compound  symmetry  case  theory  remark  result  expt.
Pd2GeSi  Pmc21  -  DFT (PBEsol)  -  volume per atom 15.2 A^3/atom  -
Bi$_3$V$_3$N$_8$  Pm  Sn$_\text{V}$ defect (site 3 of 3), 1/6 substitution  r2SCAN meta-GGA  -  substitution energy 4.26 eV  -
Pt$_2$Al$_3$  P$\bar{3}$m1  (10$\bar{1}$0) surface plane, 7.3 Å thick layer  vdW-DF-cx  -  workfunction 4.61 eV  -
MgCdAsCl  P3m1  (11$\bar{2}$0) surface plane, 4.4 Å thick layer  r2SCAN meta-GGA  -  average nearest-neighbor distance ⟨d$_{NN}$⟩ 2.464 Å; film thickness (nucleus to nucleus) 3.173 Å; shortest interatomic contact 2.463 Å  -
RhCo  Amm2  (010) surface plane, 5.5 Å thick layer  DFT (PBEsol)  -  surface formation energy 2.77 J/m2  -
CuPt-ordered Ga2AsSb  R3m  (11-20) surface, 6.2 Å film  DFT (PBEsol)  doubtful  density of states within about 0.2 eV of the Fermi energy 0.070 states/eV per atom  -
CaAl$_2$Si$_2$  P$\bar{3}$m1  Al$_\text{Ca}^{0}$ defect, 30-atom supercell at +1% equibiaxial strain parallel to (0001), pure elements as reservoirs  MS2  doubtful: it includes the strain energy of another functional's geometry  formation energy 3.24 eV  -
MgHfN2  I-42d  (110) surface, 8.6 Å film  optB88-vdW  doubtful: it includes the strain energy of another functional's geometry  surface formation energy 2.04 J/m2  -
Ti$_2$CN  Pmmn  -  DFT-LDA  -  density of states within about 0.4 eV of the Fermi energy 0.294 states/eV per atom  -
AuAg9Bi2  Cmmm  -  PET-MAD-S 1.6 (machine-learned potential)  -  G$_{VRH}$ 17.77 GPa; Hill-averaged Young's modulus 49.94 GPa; frequency of the highest optical mode at Γ in the computed cell 133.9 cm-1; Hill-averaged Poisson ratio 0.406; longitudinal sound velocity v$_l$ (polycrystalline) 3.148 km s⁻¹; transverse elastic wave velocity in the polycrystal 1.254 km s⁻¹  -
boron nitride (BN)  P$\bar{6}$m2  ultrathin sheet, 3-layer slab  HSE06 hybrid DFT  -  electron affinity χ 0.85 eV  BN (cubic, F-43m): electron affinity = -0.3 eV
2H-aluminum nitride  -  (10$\bar{1}$0) surface plane, 13.5 Å thick layer  DFT (PBEsol)  -  theoretical direct gap E$_g$,dir 2.785 eV  bulk AlN (2H, P63mc): band gap = 6.2 eV (direct)